| Formula | Space group | Theory | Remark | Energy per atom referenced to the Fddd structure [meV/atom] |
|---|---|---|---|---|
| Ge2Ti | I4/mmm, No. 139 | LDA | doubtful: it includes the strain energy of another functional's geometry | 182.5 |
| HfSi2 | Immm, No. 71 | WC | doubtful: it includes the strain energy of another functional's geometry | 181.1 |
| alpha-quartz O2Si | P3_221, No. 154 | non-SCC DFTB (tight binding) | - | -14.41 |
| rutile O2Sn | - | PBEsol | - | -482.1 |
| TaSi2 | P6/mmm | MACE-MPA-0 (machine-learned potential) | - | 497.8 |